Calculated properties

formula & symmetry & case & functional & remark & result \\
\hline
C$_{20}$H$_{28}$I$_{2}$O$_{4}$ & #14 & - & rVV10 & - & density 1.805 g/cm³; mean distance to the nearest neighbour 1.210 Å; lattice constant b 14.43 Å; β of the conventional cell 106.4 °; mean distance from the I site to its first shell of neighbours 2.128 Å \\
C7H4BrNS & P21 & - & rVV10 & doubtful & hole mass (harmonic mean over directions) 3.582 m_e \\
Ne & #225 & at 4 GPa & r²SCAN+D3(BJ) & - & Poisson's ratio (Hill average) 0.330 \\
Zn$_{3}$CdGa$_{2}$N$_{2}$O$_{4}$ & #1 & +1.5% strain applied along the [100] axis & r2SCAN & - & lattice constant a 5.401 Å; lattice constant b 5.616 Å; lattice constant c 5.669 Å; density 5.986 g/cm³; mean distance to the nearest neighbour 1.946 Å; shortest distance from N to its first shell of neighbours 1.884 Å \\
TiIr4Al3 & P4/mmm & - & r2SCAN & - & volume 13.9 Å³/atom \\
ZrTiTa2N4 & Pmm2 & +2% biaxial strain in the (001) plane, other dimensions held & PBEsol & - & density of states within about 0.2 eV of the Fermi level 0.366 states/eV per atom; energy relative to the unstrained cell 18.85 meV/atom; mean in-plane stress, positive in tension 13.99 GPa \\
MgZnBiSbN$_{4}$ & #7 & biaxially strained by +2% in the (001) plane & HSE06 & - & calculated band gap 1.78 eV \\
Cu$_{5}$InF$_{8}$ & #166 & - & MN15-L & - & calculated band gap 0.00 eV \\